an isolated pair of neutral He and F atoms, lowest electronic state found, spin-unrestricted
functional: scalar-relativistic r2SCAN
S² expectation value at an internuclear distance of 2 Å: 0.75
S² expectation value at an internuclear distance of 2.2 Å: 0.75